DFT results

Task: estimate the rev-vdW-DF2 result for the reaction Si2Cl6* → 2 SiCl3* on Si-terminated NbSi2(10-12) precovered with 13.7 F per nm² (periodic surface cell of 1.53 square nanometres) (remark: this method missed its lab check on clean surfaces' barriers; the barrier may be too high, as the path starts above the reactants' lowest state; the surface itself rearranges; the layer rearranges into a higher form than its reference, and a lower one may exist; may include a further rebuilding of the surface; no saddle, and the path may rise further).
Answer: energy of the highest point on the proposed path relative to the gas-phase reactant 2.80 eV